Computed values

Si vacancy with added H near the interface of pseudomorphic Si0.75Ge0.25 on Si(001), 3.4 angstroms inside the Si0.75Ge0.25 from interface 1 by HSE06 hybrid DFT (remark: one site in one model; shallow levels aren't counted) => equilibrium charge state with E_F = E_VBM of Si0.75Ge0.25 0.00 e, stable defect charge state at E_F = E_C of Si0.75Ge0.25 -1 e
C on Si's site with added H near the interface of SiO2 on Si0.75Ge0.25(001) strained to Si, 3.5 angstroms inside the Si0.75Ge0.25 from interface 1 by r2SCAN meta-GGA (remark: one site in one model; shallow levels aren't counted) => equilibrium charge state with E_F = E_VBM of Si0.75Ge0.25 0.00 e, stable defect charge state at E_F = E_C of Si0.75Ge0.25 -1 e